First-principles data

With PBE+D3, we obtain for the (110) surface of chalcopyrite CuInSe2 (I-42d) (8.3 Å film) (remark: doubtful: it includes the strain energy of another functional's geometry) a γ_surf of 0.56 J/m2.

With PBE+D3(BJ), we obtain for rhombohedral KSbO₃(11-20) (R-3) (film 11.0 angstroms in thickness) (remark: doubtful: it includes the strain energy of another functional's geometry) a γ_surf of 0.82 J/m2.

Calculations on B1 InN(001) (film 16.3 angstroms in thickness) with DFT (LDA) (remark: doubtful: it includes the strain energy of another functional's geometry) yield a γ_surf of 1.09 J/m2.

Calculations on tetragonal YInN₂(110) (P4/mmm) (film 7.1 angstroms in thickness) with PET-OMAD-S (machine-learned potential) yield a γ_surf of 0.96 J/m2.

With DFT (PBEsol), we obtain for orthorhombic CoB(010) (Cmcm) (film 10.7 angstroms in thickness) a γ_surf of 2.90 J/m2.

With EAM (force field), we obtain for rhombohedral NiAu(10-10) (R-3m) (film 4.1 angstroms in thickness) a γ_surf of 1.35 J/m2.

Calculations on orthorhombic TiO₂(001) (Pnma) (film 13.5 angstroms in thickness) with MACE-MPA-0+D3(BJ) (machine-learned potential) (remark: doubtful) yield a γ_surf of 0.96 J/m2. Measurements on TiO2 (rutile, P42/mnm) find a mean surface energy of 2.2 J/m² (anhydrous surface).

Calculations on trigonal Mg₂ZnO₃(10-10) (P-3m1) (film 5.2 angstroms in thickness) with PET-MAD-S 1.6 (machine-learned potential) yield a γ_surf of 2.54 J/m2.

Calculations on FeB-type HfSi(001) (film 13.0 angstroms in thickness) with PET-MAD-S 1.6 (machine-learned potential) yield a γ_surf of 2.40 J/m2.

With DFT (PBEsol), we obtain for orthorhombic YSc₂N₃(010) (Immm) (film 9.4 angstroms in thickness) (remark: doubtful: it includes the strain energy of another functional's geometry) a γ_surf of 1.21 J/m2.

Calculations on the (001) surface of orthorhombic BaI2 (Pnma) (10.8 Å film) with rSCAN (remark: doubtful: it includes the strain energy of another functional's geometry) yield a γ_surf of 0.13 J/m2.

With PET-MAD-S 1.6 (machine-learned potential), we obtain for the (100) surface of AuCuAl2 (P21/m) (6.2 Å film) a γ_surf of 1.21 J/m2.

Calculations on monoclinic W₅Mo₂(001) (C2/m) (film 5.3 angstroms in thickness) with PET-OMat-S (machine-learned potential) yield a γ_surf of 3.19 J/m2.

With DFT (PBE), we obtain for CrB-type NiB(001) (film 7.4 angstroms in thickness) (remark: doubtful: it includes the strain energy of another functional's geometry) a γ_surf of 2.60 J/m2.

With DFT (r2SCAN), we obtain for the (010) surface of iridarsenite (IrAs2) (P21/c) (12.2 Å film) a γ_surf of 1.50 J/m2.

With DFT (r2SCAN), we obtain for the (11-20) surface of BaGa4Sn (P3m1) (7.1 Å film) (remark: doubtful: it includes the strain energy of another functional's geometry) a γ_surf of 0.43 J/m2.

With DFT (PBEsol), we obtain for orthorhombic ordered In₀.₄Al₀.₆P₀.₈As₀.₂(100) (Imm2) (film 8.0 angstroms in thickness) a γ_surf of 0.80 J/m2.

Calculations on face-centered cubic Ir(001) (film 9.6 angstroms in thickness) with MEAM (force field) yield a γ_surf of 2.91 J/m2.

With DFT (PBEsol), we obtain for the (11-20) surface of Ge3C (P3m1) (7.2 Å film) a γ_surf of 0.58 J/m2.

With DFT (PBEsol), we obtain for the (0001) surface of Ti3Al (P63/mmc) (4.6 Å film) a γ_surf of 2.10 J/m2.

With Stillinger-Weber (force field), we obtain for the (10-10) surface of wurtzite GaN (P63mc) (11.2 Å film) a γ_surf of 2.09 J/m2.

With DFT (PBE), we obtain for trigonal ordered CdS₀.₅Te₀.₅(11-20) (P3m1) (film 4.3 angstroms in thickness) (remark: doubtful: it includes the strain energy of another functional's geometry) a γ_surf of 0.15 J/m2.

Calculations on rock-salt NaBr(001) (Fm-3m) (film 11.9 angstroms in thickness) with DFT (PBEsol) yield a γ_surf of 0.14 J/m2. Experiment gives it a surface energy of 0.178 J/m² ((001) face, extrapolated to 0 K, cleavage or contact angle).

Calculations on trigonal Ni₂AuInBi(11-20) (P3m1) (film 6.5 angstroms in thickness) with DFT (PBEsol) yield a γ_surf of 1.05 J/m2.

Calculations on orthorhombic PtSn₄(001) (Ccce) (film 9.6 angstroms in thickness) with rev-vdW-DF2 (remark: doubtful: it includes the strain energy of another functional's geometry) yield a γ_surf of 0.80 J/m2.

With DFT (LDA), we obtain for B1 HfN(001) (film 13.5 angstroms in thickness) (remark: doubtful: it includes the strain energy of another functional's geometry) a γ_surf of 1.92 J/m2.

With DFT (r2SCAN), we obtain for hexagonal NbC(10-10) (P6₃/mmc) (film 5.4 angstroms in thickness) a γ_surf of 2.50 J/m2. Measurements on NbC (Fm-3m) find a mean surface energy of 2.35 J/m².

With vdW-DF-cx, we obtain for the (11-20) surface of ferroelectric LiNbO3 (R3c) (10.3 Å film) (remark: doubtful: it includes the strain energy of another functional's geometry) a γ_surf of 1.35 J/m2.

Calculations on monoclinic TiGeSi(100) (C2/c) (film 4.2 angstroms in thickness) with DFT (PBE) (remark: doubtful: it includes the strain energy of another functional's geometry) yield a γ_surf of 1.39 J/m2.

With DFT (LDA), we obtain for the (11-20) surface of GeSi3C3Sn (P3m1) (6.7 Å film) a γ_surf of 1.15 J/m2.

With MACE-MPA-0 (machine-learned potential), we obtain for MoSi2-type Ti₂Zn(110) (film 8.5 angstroms in thickness) a γ_surf of 1.56 J/m2.

Calculations on monoclinic GeSi₂N₄(010) (P2₁/m) (film 7.4 angstroms in thickness) with DFT (PBE) (remark: doubtful: it includes the strain energy of another functional's geometry) yield a γ_surf of 2.40 J/m2.